[r²SCAN] Zr6RhAs2 (P31m), neutral As-on-Zr antisite (14-fold site), 27-atom cell, from the pure elements: formation enthalpy = 0.20 eV
[r²SCAN] Mg2SeI2, neutral Se vacancy in a sheet, 35-atom cell, from the pure elements: formation enthalpy = 4.68 eV
[SOGGA] B₃N₂As (P3m1, no. 156), neutral vacancy on the arsenic sublattice (site 1 of 2), 48-atom cell, chemical potentials of the pure elements (remark: doubtful: it includes the strain energy of another functional's geometry): formation enthalpy = -0.36 eV
[r2SCAN+SOC] LaIr₂GeSi (I4mm, no. 107), neutral iridium on the silicon site, 25-atom cell, chemical potentials of the pure elements (remark: doubtful: it includes the strain energy of another functional's geometry): formation enthalpy = 1.76 eV
[r²SCAN] Ca₂GeS₄ (P2₁, no. 4), neutral vacancy on the calcium sublattice (site 1 of 2), 28-atom cell, chemical potentials of the pure elements: formation enthalpy = 6.23 eV
[PBEsol] MnCo₇ (P4/mmm, no. 123), neutral vacancy on the cobalt sublattice (site 4 of 4), in the cobalt-rich limit, using a cell of 32 atoms: formation enthalpy = 2.05 eV
[PET-OMat-S (machine-learned potential)] Cs₃CdCl₅ (I4/mcm, no. 140), neutral vacancy on the cadmium sublattice, 36-atom cell, chemical potentials of the pure elements: formation enthalpy = 4.62 eV
[N12] MoRh₇ (Fm3̄m, no. 225), neutral vacancy on the rhodium sublattice (next to 12 Rh), in the rhodium-rich limit, using a cell of 32 atoms (remark: doubtful: it includes the strain energy of another functional's geometry): formation enthalpy = 2.32 eV